First-principles data

reaction HiPr-amd* → iPr-amd* + H* on Al-terminated θ-CuAl2(001), HiPr-amd: N,N'-diisopropylacetamidine, iPr-amd: N,N'-diisopropylacetamidinate; rev-vdW-DF2; length of the breaking N-H bond in the transition state: 1.55 Å; imaginary frequency of the transition state (magnitude, rigid slab): 1086 cm-1; q_ads(TS), net Bader charge: -2.36 e; zero-point vibrational energy correction to the forward reaction barrier: -0.25 eV
CH₃NHC_ad → CH₃NC_ad + H_ad on δ-Ni₂Si (100) (Ni-terminated, axes b < a < c); rev-vdW-DF2; length of the breaking N-H bond in the transition state: 1.24 Å; imaginary frequency of the transition state (magnitude, rigid slab): 912 cm-1; q_ads(TS), net Bader charge: -0.18 e; zero-point vibrational energy correction to the forward reaction barrier: -0.21 eV